Calculated properties

With DFT-r2SCAN, we obtain for Sn6SiO8 (P63mc) a distance to the next valence band of 0.00 eV.
With r2SCAN+rVV10, we obtain for TlSbO3 (P6_322) a distance to the next valence band of 0.57 eV.
With r2SCAN+rVV10, we obtain for ThHSI (R3m) a distance to the next valence band of 0.45 eV.
With DFT-r2SCAN, we obtain for Ba3LaZnWReO12 (R3m) a distance to the next valence band of 0.00 eV.
Calculations on CsLuMgSe3 (Cmcm) with r2SCAN+rVV10 yield a distance to the next valence band of 0.00 eV.
With r2SCAN+rVV10, we obtain for C37H28O4 (I-4) a distance to the next valence band of 0.02 eV.
Calculations on KBaLaBr6 (P-31c) with r2SCAN+rVV10 yield a distance to the next valence band of 0.00 eV.
With r2SCAN+rVV10, we obtain for Ba2InAlTe5 (Cmc2_1) a distance to the next valence band of 0.00 eV.
With r2SCAN+rVV10, we obtain for Rb2K2OAt2 (I4/mmm) a distance to the next valence band of 0.00 eV.
Calculations on KCu2IBr2 (P21/m) with r2SCAN+rVV10 yield a distance to the next valence band of 0.07 eV.
With DFT-r2SCAN, we obtain for Dion–Jacobson layered perovskite KCa2Nb3O10 (P2_1/m) a distance to the next valence band of 0.00 eV.
With DFT-r2SCAN, we obtain for ZrAl2B28 (P1) a distance to the next valence band of 0.44 eV.
With DFT-r2SCAN, we obtain for Ag2InF5 (Pnma) a distance to the next valence band of 0.00 eV.
With r2SCAN+rVV10, we obtain for BaYBr5 (C2/c) a distance to the next valence band of 0.00 eV.
With DFT-r2SCAN, we obtain for PrB2O4Cl (P-1) a distance to the next valence band of 0.38 eV.
With r2SCAN+rVV10, we obtain for Rb2(OH)Br (P2_1/m) a distance to the next valence band of 0.00 eV.
With DFT-r2SCAN, we obtain for Ba4Sb2O9 (P6_3/m) a distance to the next valence band of 0.00 eV.
With DFT-r2SCAN, we obtain for ZnAl2S4 (Fd-3m) a distance to the next valence band of 0.00 eV.
With r2SCAN+rVV10, we obtain for Ac2GeAt2 (R-3m) a distance to the next valence band of 0.00 eV.
With DFT-r2SCAN, we obtain for Cs2KRhH6 (Fm-3m) a distance to the next valence band of 0.00 eV.
Calculations on Sr2BiAuO6 (C2/m) with DFT-r2SCAN yield a distance to the next valence band of 0.28 eV.
Calculations on MgCd2ZnO4 (Imma) with DFT-r2SCAN yield a distance to the next valence band of 0.00 eV.
With DFT-r2SCAN, we obtain for Rb3TlO3 (C2/m) a distance to the next valence band of 0.00 eV.
With r2SCAN+rVV10, we obtain for CaGeTe2 (P4/mmm) a distance to the next valence band of 0.76 eV.